Computed values

r²SCAN on r²SCAN+rVV10 geometries gives an O atom (in C6H19AlHfN3O2; bonded to H and Al; accepting an H bond from O) of the adsorbed product of the step Al-O-H* + Hf(NMe2)4 → Al-O-Hf(NMe2)3* + HNMe2 (earlier: AlMe3 monomer binds at O-H and loses Me as CH4, then H2O replaces the grafted group's Me with OH, releasing CH4 (twice)) on (101) face of alpha-cristobalite SiO2 carrying 4.9 hydroxyls per square nanometre as single silanols (adsorbed at an areal density of 0.61/nm²) (remark: the product may have lower forms) a ground-state q_Bader(O) of -1.44 e, a QTAIM charge of O in the presence of the core hole, including the hole's charge of -0.83 e and a change in adsorbate Bader electron population from the ground state to the core-hole state (overestimates electron transfer) of 0.11. r²SCAN predicts that a C-for-O substitution neighboring a Zr-for-Hf substitution (C_{O}–Zr_{Hf}) in monoclinic HfO2 [P21/c] (charge state -2, at the O site coordinated by 4 Hf at 2.14–2.25 Å) has an O Bader charge (one atom, 2.2 Å from the defect center) of -1.29 e, an average Bader charge of 2 O atoms 2.3 Å from the defect center of -1.35 e, an average Bader charge of 3 Hf atoms 2.6 Å from the defect center of 2.51 e, an O Bader charge (one atom, 2.6 Å from the defect center) of -1.30 e, an O Bader charge (one atom, 2.9 Å from the defect center) of -1.36 e and an O Bader charge (one atom, 3.1 Å from the defect center) of -1.30 e. r²SCAN on r²SCAN+rVV10 geometries gives a surface O atom (bonded to H and Al, and to Ti of the adsorbate; donating 2 H bonds to O; 0.2 Å above the adsorbate-free surface's top heavy atom) beside intact adsorbed TiF4 on hydroxyl-terminated α-Al2O3(0001) at a bridging OH coverage of 15.3 nm⁻² (adsorbed at an areal density of 0.73/nm²) a ground-state q_Bader(O) of -1.40 e and a QTAIM charge of O in the presence of the core hole, including the hole's charge of -0.89 e. r²SCAN predicts that an added oxygen atom in amorphous Ti35Al15N50 (in one cell, at the highest saddle of the easiest endless path, with nearby atoms Ti 1.86, Ti 1.95, N 2.51 Å away) (remark: a learned potential made the glass) has a QTAIM charge on O of -1.21 e, an approximate partial molar volume of oxygen (per atom) of 8.5 Å^3 and a maximum atomic displacement in the host (occurring for N) of 0.96 angstrom. r²SCAN gives a W-for-In substitution neighboring interstitial F (W_{In}–F_{i}) in GaInO4Zn [P2/m] (Ga and Zn arranged in rows, +2 charge state, 6-fold oxygen-coordinated In site, bond lengths 2.17 to 2.23 Å) an O Bader charge (one atom, 2.8 Å from the defect center) of -1.27 e, an O Bader charge (one atom, 2.9 Å from the defect center) of -1.28 e, an O Bader charge (one atom, 3.1 Å from the defect center) of -1.25 e, an average Bader charge of 2 O atoms 3.4 Å from the defect center of -1.29 e, an In Bader charge (one atom, 3.7 Å from the defect center) of 1.94 e and an average Bader charge of 3 O atoms 3.8 Å from the defect center of -1.26 e. r²SCAN gives a Sn-for-Mg substitution (Sn_{Mg}) in MgO (charge state +2) an average Bader charge of 6 O atoms 2.1 Å from the defect center of -1.55 e and an average Bader charge of 9 Mg atoms 3.1 Å from the defect center of 1.67 e. r²SCAN predicts that a C-for-O substitution neighboring interstitial H (C_{O}–H_{i}) in ordered Hf0.5Zr0.5O2 [Pc] (ferroelectric orthorhombic phase with alternating (001) planes of Hf and Zr, q = +3, at the O site neighboring 2 Zr at 2.04–2.16 Å and 1 Hf at 2.13 Å) has an O Bader charge (one atom, 3.4 Å from the defect center) of -1.32 e, an O Bader charge (one atom, 3.8 Å from the defect center) of -1.31 e, an O Bader charge (one atom, 4.0 Å from the defect center) of -1.31 e and an O Bader charge (one atom, 4.9 Å from the defect center) of -1.33 e.